Within HSE06-D3(BJ)//r²SCAN+rVV10, a neutral Ge atom on Ga's site in clean GaAs(001)-(2×4)β2 (in-plane supercell area 2.55 nm²) (remark: r2SCAN+rVV10 missed its lab check) is found to have a segregation energy from the sixth atomic layer to the second atomic layer (a threefold site) (negative if favourable) of -0.76 eV.